Computed values

We ran r2SCAN meta-GGA on the (101) surface plane of nickel diantimonide (Pnnm, #58) (terminated by Sb over Ni) and found that its mean of the two principal surface stresses (tension positive) is 0.1 N/m.
We ran r2SCAN with HSE06 band edges on N at the Se position ($\mathrm{N_{Se}}$) in Ca$_3$SeS$_2$ (P$\bar{3}$m1, #164) and found that its zero-phonon line for electron capture in charge state 0 is 1.95 eV, its d$_{FC}$ (electron capture, initial charge state 0) is 0.89 eV, its mean phonon energy ħω for electron capture at q = 0 is 26 meV, its lower bound on the Huang–Rhys factor S for electron capture in charge state 0 is 35.0, its classical barrier height E$_b$ for radiationless electron capture at defect charge 0 is 0.31 eV and its PL band maximum ħω_max for radiative capture of a CBM electron in charge state 0 is 1.05 eV.
We ran HSE06 hybrid DFT on the (110) surface plane of Cd$_2$GeSiAs$_4$ (I$\bar{4}$, #82) (terminated by As over CdGe, from the bulk band edges) and found that its E$_{vac}$ − E$_{VBM}$ is 5.21 eV.
When an Ag-on-Bi antisite defect ($\mathrm{Ag_{Bi}}$) in AgBi$_2$InS$_5$ (Cmc2$_1$, #36) (Wyckoff site 4a, x = 0, y = 0.35, z = 0.28) is calculated with r2SCAN with HSE06 band edges (remark: further charges may be stable), the (0/−2) defect level above the top of the valence band is 0.52 eV and the (0/−2) defect level below the bottom of the conduction band is 1.34 eV.
When a dilute Nb solute in L10 iron platinum is calculated with r2SCAN meta-GGA (remark: it replaces Fe), the heat of solution ΔH$_{sol}$ at the solubility limit is 0.13 eV, the ΔV is 4.6 Å³ per solute atom and the solute magnetic moment is -0.5 Bohr magnetons.
We ran r2SCAN+rVV10 on the (10$\bar{1}$) surface plane of SrCa$_2$LaTe$_4$ (P2/m, #10) (terminated by CaLaTe$_2$ over SrCaTe$_2$ and, on the other side, terminated by SrCaTe$_2$ over CaLaTe$_2$) and found that its mean surface excess energy per unit area is 0.50 J/m^2 and its mean tensile surface stress averaged over in-plane directions is 0.8 N/m.
We ran r2SCAN with HSE06 band edges on Al at the Ge position ($\mathrm{Al_{Ge}}$) in ordered Ge$_{0.5}$Si$_{0.5}$S$_2$ (I$\bar{4}$, #82) (remark: further charges may be stable) and found that its number of unpaired spins in charge state +3 is 0.00, its number of unpaired spins in charge state 0 is 1 and its number of unpaired spins in charge state -1 is 0.00.
We ran r2SCAN+rVV10 on KTl$_2$IrBr$_8$ (P2/m, #10) and found that its calculated bandgap energy is 0.00 eV.
We ran r2SCAN meta-GGA on a neutral missing O atom ($\mathrm{V_{O}}$) in YBiO$_4$ (P2/c, #13) (at (0.24, 0.06, 0.57), Wyckoff 4g, in the O-rich regime) and found that its unrelaxed formation energy E$_f$ is 2.40 eV and its total moment difference (final − initial) is 0.0 Bohr magnetons.
When the (0001) surface of hP16-WB3 (P63/mmc) (ending in 3 B over W) is calculated with r2SCAN meta-GGA, the E$_{vac}$ − E$_F$ is 6.07 eV.
When the (10-10) surface of PuCl3 (P63/m) (ending in Cl over Cl and Pu, from the bulk band edges) is calculated with HSE06 hybrid DFT, the E$_{vac}$ − E$_{VBM}$ is 7.65 eV.
When a missing O atom ($\mathrm{V_{O}}$) in indium titanate (Pnma, #62) (growth environment most conducive to this defect, lattice site 4c (0.37, 0.25, 0.15)) is calculated with r2SCAN with HSE06 band edges, the formation energy with the Fermi level at midgap is -1.44 eV.